Simulation summary

formula	space group	functional	remark	formation energy [eV per atom]
AuAs	P-3m1	rev-vdW-DF2	doubtful: it includes the strain energy of another functional's geometry	0.09
Sr2YScNi4Zn2	C222	HSE06	-	-0.17